We ran an independent-particle absorption spectrum (r2SCAN, shifted to HSE06's gap) on Li1 O1 Zn1 in R-3m (remark: by direct transitions alone, 0.72 eV above the indirect gap) and found that its photon energy at which absorption reaches 1 per μm is 2.05 eV.

When Bi1 Cs2 Ga1 H2 in Imm2 is calculated with r2SCAN+rVV10 with independent particles and r2SCAN+rVV10's gap, where absorption reaches 1 per μm (remark: by direct transitions alone, 0.15 eV above the indirect gap), the photon energy at which absorption reaches 1 per μm is 1.69 eV.

We ran r2SCAN+rVV10 with independent particles and HSE06's gap, where absorption reaches 1 per μm on CaCuBO3 in P21/m (remark: 0.46 eV above the gap) and found that its photon energy at which absorption reaches 1 per μm is 3.37 eV.

We ran r2SCAN with independent particles and r2SCAN's gap, where absorption reaches 1 per μm on N2 Sr6 Te3 in I4/mmm and found that its photon energy at which absorption reaches 1 per μm is 1.29 eV.

When rhombohedral BaTiO3 in R3m is calculated with r2SCAN+rVV10 with independent particles and HSE06's gap, where absorption reaches 1 per μm (remark: by direct transitions alone, 0.32 eV above the indirect gap), the photon energy at which absorption reaches 1 per μm is 4.15 eV.

When NaLaSn2S4 in I-4m2 (gap: own, wavelength: 589, thickness: 500) is calculated with r2SCAN with independent particles and r2SCAN+rVV10's gap, where absorption reaches 1 per μm (remark: by direct transitions alone, 0.15 eV above the indirect gap), the photon energy at which absorption reaches 1 per μm is 0.54 eV.

When Cs1 F2 In1 in C2/c is calculated with r2SCAN with independent particles and HSE06's gap, where absorption reaches 1 per μm (remark: by direct transitions alone, 0.19 eV above the indirect gap), the photon energy at which absorption reaches 1 per μm is 3.46 eV.

When C1 K1 N1 O1 in Ima2 (gap: HSE06, wavelength: 589, thickness: 500) is calculated with r2SCAN with independent particles and HSE06's gap, where absorption reaches 1 per μm (remark: by direct transitions alone, 0.79 eV above the indirect gap), the photon energy at which absorption reaches 1 per μm is 7.15 eV.